DFT (r2SCAN) run on ScN (scandium nitride) (space group No. 225), pure shear stress on the (110) plane in the [1-10] direction finished: lowest Christoffel eigenvalue ρv² over all propagation directions at 3.5% shear strain = 137.6 GPa
LAK on r²SCAN geometries run on amorphous Ga-Zn-O with Ga:Zn = 1:5, H atom (neighbours Ga at 1.64 Å (which has 3 O), Zn at 1.72 Å (3 O); nearest O at 2.56 and 2.75 Å) at an O vacancy holding one H (charge +1; as H on metal; the missing O was bonded to 1 Ga and 3 Zn; nearest metals Ga at 1.7 Å, Zn at 2.0 Å, Zn at 2.3 Å, Zn at 2.4 Å and Zn at 3.4 Å) (remark: such values missed their lab check, which had only other elements; a learned potential made the glass) finished: ²H QCC (C_Q) = 0.068 MHz, asymmetry ηQ of the quadrupole coupling tensor = 0.47
DFT (r2SCAN) run on NbAl3 (niobium trialuminide) (space group No. 139), gold-on-aluminum substitution, lowest-energy inequivalent site, rich limits bounded by the elemental phases or spontaneous vacancy formation, competing compounds not considered (remark: not checked against measurements) finished: solution energy of Au under Nb-rich conditions, relative to bulk Au = -0.24 eV, solution energy of Au under Al-rich conditions, relative to bulk Au = 0.40 eV
DFT (r2SCAN) run on baddeleyite-type hafnium oxide, complex of a silicon-on-hafnium substitution and a lanthanum-on-hafnium substitution, charge -1, C1 symmetry, local vibrational mode: the 2nd highest of 3 (remark: its lab check passed, but had no case like this; the structure may be metastable in r2SCAN) finished: change in harmonic wavenumber when the defect's silicon-28 atom is replaced by silicon-30 = -7.2 cm-1, change in harmonic vibrational frequency on ¹⁸O labelling of one ¹⁶O lying 1.66 Å from the Si of the defect = -17.4 cm-1
DFT (r2SCAN) run on diffusion of the pair of substitutional C and a vacancy on Si sites along the (211) twin boundary in C11b WSi2 (remark: not checked against measurements) finished: E_segr vs the same defect in bulk WSi2 (<0 = bound) = -1.31 eV
ωB97X-D3(BJ) run on transition state of the gas-phase ligand exchange Pt(CH3)2(cod) + SiH(CH3)3 → PtH(CH3)(cod) + Si(CH3)4, singlet path, step 2 of 2; cod: 1,5-cyclooctadiene finished: Si–C distance (bond formed in the reaction) = 2.05 Å, Mayer bond order for the silicon–carbon bond established in the course of the reaction = 0.85
harmonic transition-state theory on optB88-vdW//rev-vdW-DF2 run on the reaction Ti(CH3)Cl2* → Ti(CH3)Cl* + Cl* on N/Ti-terminated TiN(100) (remark: the same calculation in rev-vdW-DF2 missed its lab check on barriers) finished: log10 of the rate constant of the forward reaction in s⁻¹ at 200 °C = 2.4, log10 of the rate constant of the forward reaction in s⁻¹ at 300 °C = 4.1, log10 of the rate constant of the forward reaction in s⁻¹ at 400 °C = 5.4, lg(k_rev/s⁻¹) at 300 °C, site-normalised, unit coverages = 9.5
ωB97M-V without VV10//ωB97X-D3(BJ) run on gaseous Cr(CO)4(NMe3), name: tetracarbonyl(trimethylamine)chromium (remark: not checked against measurements) finished: mean static electronic polarizability volume α′ = 20.9 Å3
r²SCAN+rVV10 run on free-standing (111) slab of monoclinic (P21/c) ZrO2 with 6 cation layers, unpassivated slab, 1 Si in place of Zr per 49 Å² in-plane cell, dopants in the surface cation plane (remark: not checked against measurements; the k-mesh can miss a band edge) finished: IE (dopant-side face) = 7.20 eV, ionisation energy of the far face = 6.87 eV, electron affinity (EA) at the face closest to the dopants = 3.23 eV, electron affinity χ on the far side of the film = 2.90 eV, calculated Eg (counting any surface states) = 3.96 eV
r²SCAN+rVV10 run on NiCl2(10-14) + 1 NiCl2 unit, reaction Ni* + Cl* + HI(g) → NiI* + HCl(g) at the added Ni atom (originally bonded to 4 Cl), periodic surface cell, 1.44 nm² in area (remark: not checked against measurements) finished: reaction energy ΔE for taking up the ligand = -0.32 eV
r²SCAN on HSE06 geometries run on ordered Hf0.5Zr0.5O2 (space group No. 7), complex of a tantalum-on-hafnium substitution and a nitrogen-on-oxygen substitution, polar orthorhombic phase, Hf and Zr in alternate (001) planes, charge -1, spin 1/2, on the O site with 2 Hf and 2 Zr at a mean 2.19 Å, about C1 symmetry, nucleus: O with 1 Ta at 2.07 Å, 1 Zr at 2.13 Å and 1 Hf at 2.15 Å, 2.07 Å from the atom with the most spin (remark: in a test radical the isotropic part was over 25% off the all-electron value) finished: Fermi contact hyperfine coupling a_iso of ¹⁷O = 0.45 MHz, anisotropic ¹⁷O hyperfine coupling constant b (A∥ = a + 2b) = -2.26 MHz
DFT (r2SCAN) run on diffusion of the Al self-interstitial along the coincidence interface of IrAl(110) with O-terminated α-quartz SiO2(0001), 10:6 coincidence cell, rotation angle 0°, SiO2 strained by 1.4% and -0.6% (remark: this method missed its lab check; an idealized interface) finished: migration energy along [001] = 2.45 eV, migration energy along [1-10] = 2.06 eV, lowest-direction migration energy relative to bulk = 1.48 eV, migration barrier in the easiest direction minus the bulk's, plus the segregation energy = -9.06 eV
r²SCAN-D4/SMD//B3LYP-D4 run on the aqueous cleavage of the Sn-O bond of SnF3-OSi(OH)3 (a cluster model of a silicate of Sn) by water, 3 further explicit waters, in pure water, hydrolysis (remark: this method missed its lab check; includes the metal's uptake of water; the metal may hold too few waters; forms with a further bridge, which can be much lower, were left out) finished: ΔGRC relative to isolated reactants (T = 25 °C) = -140.9 kJ/mol, G(TS) − ΣG(isolated reactants) for Sn–O bond cleavage at 25 °C = -78.0 kJ/mol, ΔG(separated reactants → product complex) at 25 °C = -120.7 kJ/mol
RPBE on r²SCAN+rVV10 geometries run on orthorhombic (Pca2_1) Hf0.5Zr0.5O2(001) ferroelectric capacitor with Ag(111) electrodes at zero bias, 8 cation planes thick, ordered alloy, fcc Ag strained to fit the film, abrupt single-domain model, polarization counted from cubic fluorite, polarized from bottom to top, with one O moved from the film's outermost layer into the electrode at the top interface, one per 79 Å², neutral cell (remark: the same calculation in r2SCAN+rVV10 missed its lab check; includes a change in the film far from the defect) finished: net energy of relocating that O atom into the electrode = 4.88 eV
rev-vdW-DF2 run on hydroxylated (101) face of α-cristobalite SiO2 with 4.9 OH nm⁻² present as single silanols, band of the O-H stretch of hydrogen-bonded OH bonded to Si (one mode per cell) at the reacting site after the step O-H* + Hf(MeCp)2Me(OMe) → O-Hf(MeCp)Me(OMe)* + MeCpH, computational cell 1.6 nm² in area (remark: the product may have lower forms) finished: mean bond length ⟨r⟩ of the stretching bonds = 0.999 Å
hybrid DFT (HSE06) run on an O vacancy with 2 N in place of 2 O beside it near the interface of amorphous Al2O3 on amorphous In3GaZn2O8, 0.4 Å into the amorphous In3GaZn2O8 from interface 1 (remark: one site in one model; involves a charge at which two N have bonded as N2 or its anion; includes a wider rearrangement of the stack; an unsure charge correction; this method missed its lab check) finished: thermodynamic charge-state transition energy (+6/+5) measured from the valence band top of amorphous In3GaZn2O8 = 1.24 eV
r²SCAN ΔSCF on r²SCAN+rVV10 geometries run on Al2O3(0001) (α phase, clean surface), C atom (bonded to 3 H and C; C-C 1.54 Å) of intact adsorbed Ta(NtBu)(NEt2)3, at a coverage of 0.73/nm² (remark: its lab check passed, but had no case like this; partly dissociated, with a bond stretched by over 18%) finished: C 1s core ionization energy (relative to the vacuum level of the surface with no adsorbate, calibrated using one experimental peak) = 290.43 eV
r²SCAN+rVV10 run on single layer of NbOI2-type NbOF2, in a form with the cell's two metals shifted opposite ways, on its own relaxed lattice (remark: not checked against measurements) finished: energy relative to the polar phase = -17.61 meV per 8-atom cell
PBEsol ΔSCF on r²SCAN geometries run on 4H-silicon carbide (space group No. 186), complex of a gallium-on-silicon substitution and a beryllium-on-silicon substitution, 4H polytype, charge -1, on the Si site with 4 C at 1.89 to 1.90 Å, atom: Ga with 4 C at 1.98 to 2.06 Å, part of the defect (remark: such values missed their lab check, which had only other elements; the ground state's spin is unsure) finished: Ga 2p binding energy minus that of gallium substituting for silicon in charge state -1 = 0.17 eV
DFT (r2SCAN) run on RuSi (ruthenium monosilicide) (space group No. 221), iridium diffusing interstitially finished: QTAIM (Bader) net atomic charge of Ir at the saddle point = -1.39 e, Ir magnetic moment at the saddle point = 0 μ_B, defect relaxation volume in the saddle-point configuration = 30.3 Å3, nearest iridium-silicon distance at the transition state = 2.46 Å, nearest iridium-ruthenium distance at the transition state = 2.68 Å
rev-vdW-DF2 run on bond-breaking step HCHO* → HCO* + hydrogen adatom on ruthenium (0001) with a preadsorbed CH2CHCH2 density of 2.9 nm⁻², slab area 1.02 × 10⁻¹⁴ cm² per cell (remark: this method missed its lab check on clean surfaces' barriers; any barrier to entering the layer is left out) finished: transition-state energy relative to the gas-phase reactant = -1.34 eV
harmonic transition-state theory on optB88-vdW//rev-vdW-DF2 run on the reaction SiH2Cl2* → SiH2Cl* + Cl* on Si-terminated Mo3Si(110) precovered with 5.9 I per nm², 1.35 nm² cell (remark: the same calculation in rev-vdW-DF2 missed its lab check on clean surfaces' barriers; the saddle has no imaginary mode on a rigid slab; the layer rearranges into a higher form than its reference, and a lower one may exist; any barrier to entering the layer is left out; DFT didn't follow the whole path) finished: log10 of the reactive sticking coefficient at 300 °C, neglecting site blocking by the layer = -18.8
r²SCAN+rVV10//rev-vdW-DF2 run on reaction Al(CH3)3* → Al(CH3)2* + CH3* on Al-terminated γ-TiAl(110) precovered with 8.8 Cl per nm², slab area 1.37 × 10⁻¹⁴ cm² per cell (remark: this method puts whole depositions too far uphill; the surface itself rearranges; the layer rearranges into a lower form than its reference; an adsorbed state may be short-lived; the layer has a lower arrangement that the search missed; the search may have missed a lower arrangement of the layer; may include a further rebuilding of the surface; the layer is metastable; the slab's lower magnetic state isn't used) finished: surface reaction energy ΔE, each adsorbate in its own cell = -0.63 eV
PBEsol on rescaled r²SCAN geometries run on Ti2CN (space group No. 141), B bound to the C vacancy, relative to the defect-free crystal, B adjacent to 6 Ti, B2H6 as B source and H2 as by-product, pure C as reservoir for the removed C (remark: not checked against measurements) finished: solution energy E_sol excluding zero-point energy = 0.96 eV, dissolution energy with r2SCAN zero-point correction = 0.65 eV
HSE06-D3(BJ)//r²SCAN+rVV10 run on ZrF4 bulk (space group C2/c), etch reaction ZrF4(s) + iPrOH(g) → ZrF3(OiPr)(g) + HF(g) (remark: only r2SCAN+rVV10 has a lab check's verdict) finished: overall ΔE per removed atom = 2.57 eV
HSE06 (relaxed in HSE06) run on substitutional Cl at the O site in a-InGaZnO with In:Ga:Zn = 3:2:1, site: O, original coordination: 2 Ga (1.86, 1.95 Å) + 1 In (2.15 Å), Fermi level: CBM, reference states: ½Cl2 and ½O2 (remark: a learned potential made the glass; not checked against measurements; one site in one model; includes a lasting rearrangement of the glass) finished: E_f (q = +1) = 1.03 eV
RPBE on rescaled r²SCAN geometries run on TaC (tantalum carbide) (space group No. 225), Br bound to the C vacancy, Br coordination: 6 Ta + 12 C (remark: not checked against measurements; the small cell strains the interstitial, raising its energy) finished: interstitial Br–vacancy binding energy without zero-point correction (positive = attractive) = 5.24 eV, Br–vacancy binding energy (relative to interstitial Br, positive for attraction, with r2SCAN ZPE correction) = 5.25 eV
HSE06-D3//r²SCAN+rVV10 run on MeOH adsorbed on Ge(100)-(2×1), with one SH and one H on each dimer, and every SH on the same side of the row, adsorbed without dissociation, 0.78/nm² (remark: not checked against measurements) finished: binding energy to the surface (negative if bound) = -0.51 eV
harmonic transition-state theory on r²SCAN+rVV10//rev-vdW-DF2 run on decomposition of CH3CH(CH3)OH* into CH3CH(CH3)O* and H* over Ir(111) with MeCp preadsorbed at 1.9 × 10¹⁴ cm⁻², slab area 1.61 × 10⁻¹⁴ cm² per cell (remark: the same calculation in rev-vdW-DF2 missed its lab check on clean surfaces' barriers; any barrier to entering the layer is left out; may be too fast, as any rise to the separated fragments isn't counted) finished: log10 of the reactive sticking coefficient at 300 °C, neglecting site blocking by the layer = -1.7
rev-vdW-DF2//r²SCAN+rVV10 run on initially bare Si0.5Ge0.5(100), with buckled dimers (p(2×2)), after adsorbing 1.6 O per nm², removal of one surface atom as SiO(g), 1.23 nm² cell (remark: not checked against measurements; a rebuilt layer, which a real surface needn't reach; an upper bound; one random arrangement of the alloy) finished: energy of removal at the most favourable site found, using surface ligands where any are needed = 3.59 eV
r²SCAN with semicore states run on amorphous In-Ga-O with In:Ga = 1:5, Ga atom (bonded to 5 O at 1.88 to 1.95 Å), pristine structure from quench run 8 (remark: such values missed their lab check; a learned potential made the glass) finished: ⁷¹Ga quadrupolar coupling constant C_Q = 19.9 MHz
hybrid DFT (HSE06) run on AlAs (aluminum arsenide), chromium-on-aluminum substitution, ground-state structure at each charge state q (remark: not checked against measurements) finished: defect relaxation volume in charge state -1 at EF = E_VBM = 4.9 Å3, Ω_rel for q = -1 with EF at the conduction-band minimum = 8.3 Å3, (dE_f/dε_∥)_min over orientations, (001) biaxial strain, tension positive, q = -1, EF = E_VBM = -79 meV/%, max. slope of formation energy vs. (001) biaxial tensile strain across orientational variants of the defect, q = -1, EF = VBM = 3 meV/%, strain derivative of the defect formation energy for uniaxial stress along [110] (tensile strain positive), charge state -1, EF at the VBM, minimum over defect orientations = -38 meV/%, max. dE_f/dε over orientations (uniaxial stress ∥ [110], tensile ε > 0, q = -1, EF = E_VBM) = 2 meV/%